DFT results

amorphous HfO$_2$ with 6.7×10¹⁴ OH/cm², reaction [C8H17S]* + Hf(NMe2)4 → NMe2* + [C8H17S]Hf(NMe2)3 (Hf(NMe2)4 = tetrakis(dimethylamido)hafnium) at a full inhibitor layer of 1-octanethiol (bound by OctSH + OH* → C8H17S* + H2O; 4.2 per nm²), 1.19 nm² surface unit cell, gas-phase pressure of 10 Pa; transition-state theory on HSE06-D3(BJ)//r2SCAN+rVV10 (remark: not checked against measurements; a higher saddle may lie on the way; from a constrained structure, not a true saddle; one patch of a glass that a learned potential made; the separated products may be too high; with estimated vibrations); log10 of the net rate per site in s⁻¹ at 150 °C, ignoring competing reactions -34.9; log10 of the net rate per site in s⁻¹ at 250 °C, ignoring competing reactions -29.6; log10 of the net rate per site in s⁻¹ at 350 °C, ignoring competing reactions -26.0